Simulation summary

Au2Li6Zn (P-3m1) was studied in r2SCAN, where its E_f equals -0.34 eV atom⁻¹.
the (10-11) hcp Ni surface (P63/mmc) was studied in r2SCAN, where its electron work function equals 4.70 eV. As measured, Ni (Fm-3m) has a work function of 4.9 eV (photoelectric).
Fe6Ga6Tb (Immm) was studied in r2SCAN, where its incompressibility equals 125 GPa.
Within r2SCAN, with independent particles, Pm6ZnSe4 (Cmcm) is found to have a film extinction coefficient at 365 nm of 1.28 and a Re(ñ) of the film at 365 nm of 1.73.